Calculated properties

crystal  symmetry  case  functional  remark  result
PbTi2Sr3O9  P-3m1  -  r2SCAN  doubtful  hole mass (harmonic mean over directions) 1.174 m_e
HfSiC2  P63mc  -  r2SCAN  -  hole mass (harmonic mean over directions) 0.503 m_e; shear modulus (Hill average) 64.77 GPa; Young's modulus (Hill average) 173.0 GPa; elastic constant C11 298.3 GPa; elastic constant C12 99.24 GPa
Nb2TaZr  Fm-3m  -  HSE06  -  density of states within about 0.2 eV of the Fermi level 1.281 states/eV per atom; mean Fermi velocity 5.504 10⁵ m/s
ZrRuS  F-43m  -  SCAN+rVV10  -  volume 17 Å³ per atom
VZnAgO4  I-4  -  PBEsol  -  lattice constant a 5.056 Å; lattice constant c 8.185 Å; density 4.575 g/cm³; mean distance to the nearest neighbour 1.834 Å; mean distance from O to its 2 nearest neighbours 1.826 Å
Ba3Sc2S6  I4/mmm  -  r²SCAN-L  -  mean electron effective mass 1.04 electron masses
ScInAlN3  P3m1  at 2 GPa  HSE06  -  calculated smallest direct gap 3.506 eV
Cd2Cu  Fm-3m  -  HISS  -  calculated band gap 0.0 eV
CdBaH2O2At2  Cm  -  PET-MAD-S 1.6+D3(BJ) (machine-learned potential)  -  volume 25 Å³ per atom
Ba2ScAsO6  Fm-3m  -  DD-RSH-CAM  -  calculated smallest direct gap 6.033 eV
ZnCd5S5Te  Cm  -  r2SCAN  without LO-TO splitting  highest zone-center phonon frequency 332 cm⁻¹
W2SO5  P4mm  -  AM05  -  calculated smallest direct gap 0.575 eV
ReCaF6  R-3  -  r2SCAN  without LO-TO splitting  highest zone-center phonon frequency 669 cm⁻¹
LiInTe2  P-3m1  -0.75% uniaxial strain along [11-20]  r2SCAN  without LO-TO splitting  highest zone-center phonon frequency 236 cm⁻¹
RuLuNaH6  F-43m  +2.25% shear, axes [110] and [001]  PBEsol  -  lowest optical phonon at the zone centre (negative if imaginary) 137.9 cm⁻¹; mean electronic relative permittivity 5.625; long-wavelength refractive index (mean over directions) 2.372
KNaTl2Br4  P2/m  -  MACE-MPA-0 (machine-learned potential)  -  shear modulus (Hill average) 7.20 GPa; Young's modulus (Hill average) 19.08 GPa; Poisson's ratio (Hill average) 0.325; longitudinal speed of sound in a polycrystal 2.463 km/s; transverse speed of sound in a polycrystal 1.254 km/s; elastic Debye temperature 126.9 K